## Na<sub>2</sub>Mo<sub>2</sub>O<sub>7</sub> (space group Cmce, orthorhombic)
r2SCAN with the gap of HSE06, with independent particles results
film's extinction coefficient k at 193 nm: 1.49
film's refractive index n at 193 nm: 2.37

## IrPdIn<sub>2</sub> (space group P4/mmm, tetragonal)
r2SCAN+rVV10, with independent particles results
film's extinction coefficient k at 193 nm: 2.19
film's refractive index n at 193 nm: 2.04
thickness for an optical density of 3 at 193 nm: 48 nm

## RhVO4 (space group Cmcm)
r2SCAN with the gap of HSE06, with independent particles results
film's extinction coefficient k at 193 nm: 1.58
film's refractive index n at 193 nm: 2.82

## Y<sub>2</sub>Ir<sub>3</sub>Cu (space group P4<sub>3</sub>32, cubic)
r2SCAN, with independent particles results
film's extinction coefficient k at 193 nm: 2.00
film's refractive index n at 193 nm: 1.60
thickness for an optical density of 3 at 193 nm: 54 nm